compound  space group  method  calculated E_gap (HOMO-LUMO) [eV]  largest local magnetic moment (spin contribution) [μ_B]
tetragonal CrF6Li2  P4_2/mnm  HSE06  3.020  1.948